{"compound": "marcasite-type FeSe2", "space_group": "Pnnm", "system": "(010) surface, 17.4 Å film", "method": "r2SCAN+rVV10", "remark": "doubtful", "ionization potential [eV]": 5.08}
{"compound": "Bi1 Sb1 Se2 Te1", "space_group": "R3m", "system": "atomically thin sheet, thickness of 2 layers", "method": "hybrid DFT (HSE06)", "remark": "doubtful: the run may have ended in a false, metastable or unconverged electronic or spin state", "ionization potential [eV]": 5.58}
{"compound": "monoclinic hafnium oxide", "system": "(001) facet, slab thickness = 10.3 Å", "method": "PW91", "ionization potential [eV]": 6.92}
{"compound": "Sb2Te3", "space_group": "R-3m", "system": "sheet, 3 layers", "method": "PBE+D3(BJ)", "ionization potential [eV]": 4.55}
{"compound": "ordered CdS0.5Se0.5", "space_group": "P4/mmm", "system": "(110) facet, slab thickness = 5.5 Å", "method": "DFT-LDA", "ionization potential [eV]": 5.41}
{"compound": "bismuth oxyselenide", "space_group": "I4/mmm", "system": "(101) facet, slab thickness = 3.7 Å", "method": "HSE06@PBE", "ionization potential [eV]": 5.61, "measured": "Bi2O2Se (I4/mmm): ionisation energy = 5.1 eV (n-type, valence band level)"}
{"compound": "carbon", "space_group": "R-3m", "system": "atomically thin sheet, thickness of 2 layers", "method": "DFT (r2SCAN)", "remark": "doubtful: the k-points may have missed a band edge, or a crossing of bands", "ionization potential [eV]": 4.33, "measured": "C (graphene, P6/mmm): ionisation energy = 4.6 eV (monolayer)"}
{"compound": "wurtzite silver bromide", "system": "(11-20) facet, slab thickness = 13.1 Å", "method": "DFT (PBEsol)", "ionization potential [eV]": 6.12, "measured": "AgBr (Fm-3m): ionisation energy = 6 eV (photoemission threshold)"}